## BaCa3Ir in Pm-3m
r²SCAN results
field gradient Vzz (Ba): -0.71 ×10²¹ V/m²
field gradient's asymmetry (Ba): 0.00
quadrupole coupling size (Ba): 4.03 MHz
highest NQR line (Ba): 2.01 MHz
field gradient's asymmetry (Ca): 0.03

## CrNi5As (chromium nickel arsenide) in P4/mmm
r²SCAN with spin–orbit coupling results
orbital moments (spins along c, Cr): 0.014 μB
orbital moments (spins along a, Cr): 0.027 μB

## Ba5PdP (barium palladium phosphide) in P2_1/m
r²SCAN+rVV10 results
states at Fermi level: 0.57 per eV per atom
unenhanced Sommerfeld coefficient: 9.31 mJ/(mol K²)

## YFePdSi2 (yttrium iron palladium silicide) in I-4m2
r²SCAN with spin–orbit coupling results
orbital moments (spins along c, Fe): 0.043 μB
orbital moments (spins along [1 −1 0], Fe): 0.061 μB

## α-europium(II) metaborate, at 300 kelvin
r²SCAN results
frequency below which heat is carried in 100 nm grains (90%): 866 cm-1

## BiSe2(100) (C2/m) deposited on InP(110) (F-43m)
r²SCAN+rVV10 results
work of separation: 0.91 J/m²
interface dipole: 0.47 eV

## Au2Sb3 (gold antimonide) in R-3m, recoil-free γ-ray resonance absorption by gold-197
r²SCAN results
quadrupole splitting (Au): 0.36 mm/s
field gradient Vzz (Au): 3.39 ×10²¹ V/m²
field gradient's asymmetry (Au): 0.00

## ε-silver vanadium oxide, vanadium self-interstitial
r²SCAN with HSE06 band edges results
remark: further charges may be stable
emission width at 300 K (hole capture at charge +4): 0.54 eV

## CuSe2(101) (Pnnm) deposited on TaN(11-20) (P-62m)
r²SCAN+rVV10 results
work of separation: 0.49 J/m²
shortest distance across: 2.93 Å
contact potential: 0.19 eV

## hexagonal MnNiGa
r²SCAN with spin–orbit coupling results
magnetic anisotropy constant: 0.78 MJ/m³
magnetic anisotropy energy: 0.19 meV per magnetic atom
magnetic anisotropy field: 1.7 T
magnetic hardness parameter: 0.84
bound on the energy product: 279 kJ/m³

## BaAgSb(10-10) (P6_3/mmc) deposited on BiPO4(10-10) (P3_121)
r²SCAN+rVV10 results
work of separation: 1.04 J/m²

## CsY10C4I18 in P-1
r²SCAN+rVV10 results
energy of formation: -1.47 eV/atom

## MgNi2O4 (magnesium nickel oxide) in C2/m
r²SCAN+U results
energy of formation: -1.56 eV/atom

## Mg-Au-Ga compound Mg4AuGa3 in P4/mmm
r²SCAN results
field gradient Vzz (Au): 2.69 ×10²¹ V/m²
field gradient's asymmetry (Au): 0.00

## Lu2WO6 (lutetium tungsten oxide) in P2_12_12_1, Lu self-interstitial
r²SCAN with HSE06 band edges results
remark: further charges may be stable
transition level below conduction band (+3/+2): 1.16 eV
transition level below conduction band (+2/+1): 0.82 eV

## Ba-Au-Ga compound BaAu2Ga6 in P4/mmm
r²SCAN results
field gradient Vzz (Au): -9.27 ×10²¹ V/m²
field gradient's asymmetry (Au): 0.00

## HgZn(SeCN)4 in I-4
r²SCAN results
rms displacement along one axis at 0 K (Hg): 0.047 Å
rms displacement along one axis at 0 K (Zn): 0.054 Å
rms displacement along one axis at 0 K (C): 0.073 Å
rms displacement along one axis at 0 K (N): 0.084 Å
rms displacement along one axis at 0 K (Se): 0.057 Å

## NaAc4AuO8 (sodium actinium gold oxide) in Cmmm
r²SCAN results
field gradient Vzz (Au): 24.6 ×10²¹ V/m²
field gradient's asymmetry (Au): 0.01

## TlCaPS4 in P21/m
HSE results
theoretical least direct gap: 3.07 eV
theoretical band gap with spin-orbit coupling: 2.91 eV
theoretical least direct gap with spin-orbit coupling: 2.98 eV

## Y-Ni-Pt-Cu compound Y2Ni2Pt5Cu in P4/mbm
r²SCAN results
field gradient's asymmetry (Ni): 0.99

## Sr-Pt-Ag-Au compound Sr8PtAgAu2 in P2/m
r²SCAN results
field gradient Vzz (Pt): -2.33 ×10²¹ V/m²
field gradient's asymmetry (Pt): 0.23
field gradient Vzz (Au): -2.80 ×10²¹ V/m²
field gradient's asymmetry (Au): 0.28

## PdPt2Bi in Imma
r²SCAN results
field gradient Vzz (Pt): -18.5 ×10²¹ V/m²
field gradient's asymmetry (Pt): 0.69

## KOsH2Br8 in P-1, recoil-free γ-ray resonance absorption by osmium-189
r²SCAN+rVV10 results
quadrupole coupling (Os): 3.96 mm/s
field gradient Vzz (Os): 5.56 ×10²¹ V/m²
field gradient's asymmetry (Os): 0.33

## Mn-Pt-In compound Mn2Pt9In in P4/mmm
r²SCAN with spin–orbit coupling results
magnetic anisotropy constant: 0.15 MJ/m³
magnetic anisotropy energy: 0.086 meV per magnetic atom